DFT results

compound  case  observed  method  remark  result
C15 CsBi2  -  a = 9.76 Å (C15 Cu2Mg type)  r²SCAN  without dispersion, so weakly bound layers or chains may lie too far apart  a-axis length 9.770 Å
Sr-substituted polar orthorhombic Hf0.5Zr0.5O2 with Sr on 6.25% of cation sites and 3.12% of the O sites vacant to compensate it  (001)-oriented film at 0% biaxial strain, single Hf15Zr15Sr2O62 special quasirandom structure  -  r2SCAN+rVV10  not checked against measurements  a-axis lattice parameter 5.275 Å; unit-cell edge b 5.046 Å; c-axis lattice parameter 5.113 Å
Si-alloyed polar Pca2₁ Hf0.5Zr0.5O2 with Si on 9.38% of cation sites  σ = 0, single SQS configuration, Zr15Hf14Si3O64  -  LDA  not checked against measurements  a-axis lattice parameter 5.204 Å; unit-cell edge b 4.938 Å; c-axis lattice parameter 4.994 Å
rutile TiO2/ZrO2 (100) superlattice  1 and 1 cation planes in turn, stress-free, space group Cmc21, the ideal rutile cell's axes  -  LDA  not checked against measurements  cell length a 4.681 Å; cell parameter along the b axis 4.681 Å; c-axis lattice constant 3.119 Å; volume per f.u. 34.16 Å3; maximum deviation from 90° of the angles between lattice vectors 1.4 deg